[PBEsol] Fe₃Sn₄ in C2/m, at 1.5 GPa: distance from Fe to its farthest first-shell neighbor = 2.797 Å, ΔV/V = -1.377 %
[HSE06] vacancy-ordered double perovskite cesium hexabromotellurate in Fm-3m, -0.75% uniaxial strain along [001]: electron effective mass = 0.48 m_0
[PBEsol] Hg₂ZnSeTe₂ in P3m1, at 2 GPa: calculated bandgap = 0.00 eV
[HSE06] La₂Y₂In₂O in I4/mmm: formation energy from the elements = -1.31 eV/atom
[MACE-MPA-0 (machine-learned potential)] Re₃VS₄Te₄ in R3m: frequency of the lowest Γ-point optical mode (negative values denote imaginary frequencies) = 69.39 cm-1
[HSE06] AgBGeSe₄ in I-4: calculated minimum direct band gap = 2.518 eV, median of the optical transition energies = 5.668 eV
[AM05] BaTl4Sb2 in C2/m: N(E) within ~0.2 eV of EF = 0.404 states/eV per atom
[r2SCAN] RaSr₄O₅ in C2/m (remark: doubtful): electron effective mass = 0.51 m_0